DFT results

Crystal, Case, Method, Remark, Result
low-density non-crystalline InGaZnO4 (mass density 5.24 g/cm³), "O atom (bonded to 3 In at 2.08 to 2.26 Å), pristine, quenched model 5", r2SCAN, such values missed their lab check; a learned potential made the glass, C_Q(¹⁷O) -2.20 MHz; asymmetry parameter η of the electric field gradient tensor 0.60
"In-Ga-Zn oxide (amorphous, 2:2:1 metal atomic ratio)", "O atom (bonded to 2 Ga and 1 Zn at 1.83 to 1.94 Å), pristine, quenched model 6", r2SCAN, such values missed their lab check; a learned potential made the glass, C_Q(¹⁷O) 5.65 MHz; asymmetry parameter η of the electric field gradient tensor 0.63
"In-Ga-Zn oxide (amorphous, 1:3:6 metal atomic ratio)", "O atom (bonded to 2 In, 1 Ga and 1 Zn; 2.62 Å from the defect) at interstitial H (charge -1; as a hydroxyl; nearest metals Zn at 2.4 Å, Zn at 2.7 Å, In at 2.7 Å, In at 2.7 Å and In at 2.8 Å)", LAK on r2SCAN geometries, "such values missed their lab check; a learned potential made the glass; metals trap two of the electrons, and in HSE06 such forms are almost never as stable as charge +1; includes a lasting rearrangement of the glass", C_Q(¹⁷O) 1.37 MHz
amorphous In-Ga-Zn oxide (In:Ga:Zn = 2:3:1), "O atom (bonded to 2 In and 2 Ga; 2.82 Å from the defect) at interstitial H (charge -1; as a hydroxyl; nearest metals Ga at 2.4 Å, In at 2.6 Å, Ga at 2.6 Å, In at 3.0 Å and Zn at 3.1 Å)", HSE06 on r2SCAN geometries, "such values missed their lab check; a learned potential made the glass; metals trap two of the electrons, and in HSE06 such forms are almost never as stable as charge +1", C_Q(¹⁷O) 2.94 MHz
amorphous In-Ga oxide (In:Ga = 3:1), "O atom (bonded to 1 In and 2 Ga; 3.27 Å from the defect) at an O vacancy (charge +2; the missing O was bonded to 3 In and 1 Ga; nearest metals In at 2.4 Å, In at 2.4 Å, In at 2.7 Å, Ga at 3.0 Å and Ga at 3.5 Å)", r2SCAN, such values missed their lab check; a learned potential made the glass; includes a lasting rearrangement of the glass, C_Q(¹⁷O) 5.99 MHz; asymmetry parameter η of the electric field gradient tensor 0.45
"In-Ga-Zn oxide (amorphous, 1:1:4 metal atomic ratio)", "O atom (bonded to 1 In and 3 Zn at 1.95 to 2.27 Å), pristine, quenched model 1", r2SCAN, such values missed their lab check; a learned potential made the glass, C_Q(¹⁷O) -1.93 MHz; asymmetry parameter η of the electric field gradient tensor 0.49
"In-Ga-Zn oxide (amorphous, 4:1:1 metal atomic ratio)", "O atom (neighbours In at 2.10 Å (which has 6 O), In at 2.11 Å (5 O), Zn at 2.14 Å (4 O), In at 2.18 Å (4 O); 2.7 Å from the defect) at an O vacancy (charge 0; the missing O was bonded to 3 In and 1 Zn; nearest metals Zn at 1.9 Å, In at 2.0 Å, In at 2.1 Å, In at 2.3 Å and In at 3.7 Å)", LAK on r2SCAN geometries, such values missed their lab check; a learned potential made the glass; it may ionize in a larger cell, C_Q(¹⁷O) 3.84 MHz; asymmetry parameter η of the electric field gradient tensor 0.81
a-Ga-Zn-O (cation ratio Ga:Zn = 1:2), "O atom (bonded to 1 Ga and 3 Zn; 3.55 Å from the defect) at interstitial H (charge +1; as a hydroxyl; nearest metals Ga at 2.4 Å, Zn at 2.5 Å, Zn at 2.6 Å, Ga at 2.8 Å and Zn at 3.1 Å)", LAK on r2SCAN geometries, such values missed their lab check; a learned potential made the glass, C_Q(¹⁷O) -2.50 MHz
"In-Ga-Zn oxide (amorphous, 2:1:1 metal atomic ratio)", "O atom (bonded to 1 Ga and 3 Zn; 3.48 Å from the defect) at an O vacancy (charge +2; the missing O was bonded to 3 In and 1 Zn; nearest metals In at 2.1 Å, In at 2.4 Å, Zn at 2.5 Å, In at 2.8 Å and Zn at 3.1 Å)", HSE06 on r2SCAN geometries, such values missed their lab check; a learned potential made the glass; includes a lasting rearrangement of the glass, C_Q(¹⁷O) 3.48 MHz
"In-Ga-Zn oxide (amorphous, 3:1:2 metal atomic ratio)", "O atom (neighbours In at 2.10 Å (which has 5 O), In at 2.18 Å (6 O), In at 2.25 Å (5 O), In at 2.32 Å (5 O); 1.45 Å from the defect) at an O vacancy holding one H (charge -1; as H on metal; the missing O was bonded to 3 In and 1 Zn; nearest metals Zn at 1.7 Å, In at 2.1 Å, In at 2.4 Å, In at 2.5 Å and In at 3.5 Å)", r2SCAN, "such values missed their lab check; a learned potential made the glass; it may ionize in a larger cell; metals trap two of the electrons, and in HSE06 such forms are almost never as stable as charge +1; the sign means little, as η is near 1", C_Q(¹⁷O) -2.90 MHz; asymmetry parameter η of the electric field gradient tensor 0.91
amorphous Ga-Zn oxide (Ga:Zn = 5:1), "O atom (bonded to 2 Ga and 1 Zn; 2.69 Å from the defect) at interstitial H (charge -1; as a hydroxyl; nearest metals Ga at 2.5 Å, Ga at 2.6 Å, Ga at 2.6 Å, Ga at 2.7 Å and Ga at 2.8 Å)", LAK on r2SCAN geometries, "such values missed their lab check; a learned potential made the glass; metals trap two of the electrons, and in HSE06 such forms are almost never as stable as charge +1; the sign means little, as η is near 1", C_Q(¹⁷O) 3.76 MHz
amorphous In-Zn oxide (In:Zn = 1:1), "O atom (bonded to 3 In; to 3 In and 1 Zn without the defect; 2.27 Å from the defect) at interstitial H (charge -1; as a hydroxyl; nearest metals In at 2.7 Å, In at 2.7 Å, In at 2.9 Å, In at 3.1 Å and Zn at 3.1 Å)", HSE06 on r2SCAN geometries, "such values missed their lab check; a learned potential made the glass; it may ionize in a larger cell; metals trap two of the electrons, and in HSE06 such forms are almost never as stable as charge +1; includes a lasting rearrangement of the glass", C_Q(¹⁷O) 5.40 MHz
"In-Ga-Zn oxide (amorphous, 4:2:3 metal atomic ratio)", "O atom (bonded to 2 In and 1 Ga; 2.88 Å from the defect) at an O vacancy holding two H (charge 0; as two H on metals; the missing O was bonded to 3 In; nearest metals In at 2.0 Å, In at 2.2 Å, In at 2.3 Å, Ga at 3.0 Å and Zn at 3.1 Å)", HSE06 on r2SCAN geometries, such values missed their lab check; a learned potential made the glass, C_Q(¹⁷O) 4.80 MHz
"In-Ga-Zn oxide (amorphous, 3:1:1 metal atomic ratio)", "O atom (neighbours In at 2.14 Å (which has 6 O), In at 2.19 Å (6 O), In at 2.21 Å (6 O), In at 2.35 Å (5 O); 3.03 Å from the defect) at interstitial H (charge -1; as H on metal; nearest metals In at 1.7 Å, In at 2.1 Å, In at 3.1 Å, In at 3.5 Å and Ga at 4.0 Å)", r2SCAN, such values missed their lab check; a learned potential made the glass; usually not the lowest form at this charge; includes a lasting rearrangement of the glass, C_Q(¹⁷O) 2.33 MHz; asymmetry parameter η of the electric field gradient tensor 0.61
a-In-Ga-O (cation ratio In:Ga = 1:1), "O atom (bonded to 2 In and 2 Ga; to 2 In and 1 Ga without the defect; 2.65 Å from the defect) at interstitial H (charge -1; as H on metal; nearest metals In at 1.9 Å, In at 2.3 Å, In at 2.7 Å, In at 3.2 Å and Ga at 3.4 Å)", HSE06 on r2SCAN geometries, such values missed their lab check; a learned potential made the glass; usually not the lowest form at this charge, C_Q(¹⁷O) -2.10 MHz
"In-Ga-Zn oxide (amorphous, 1:1:2 metal atomic ratio)", "O atom (bonded to 1 In, 1 Ga and 1 Zn; 3.13 Å from the defect) at an O vacancy (charge 0; the missing O was bonded to 1 Ga and 2 Zn; nearest metals Ga at 1.5 Å, Zn at 1.6 Å, Zn at 1.7 Å, Zn at 3.2 Å and Ga at 3.3 Å)", r2SCAN, such values missed their lab check; a learned potential made the glass, C_Q(¹⁷O) 5.71 MHz; asymmetry parameter η of the electric field gradient tensor 0.19